First-principles data

* Ta8CN7 (Pm), +3% uniaxial strain along [100]: DFT (PBEsol) calculated energy band gap 0.00 eV
* WCoGe (P-62m, No. 189), -3% biaxial strain in the (10-10) plane: DFT (PBEsol) calculated energy band gap 0.00 eV